Compound	Case	Method	Shortest nonbonded distance from F of the adsorbed species to Si of the substrate surface [Å]	Largest change in Xe-F bond length on adsorption [Å]
XeF$_2$ on α-cristobalite SiO$_2$(101) with 4.9 F/nm²	adsorbed without dissociation, 0.61/nm²	r²SCAN+rVV10	3.13	0.025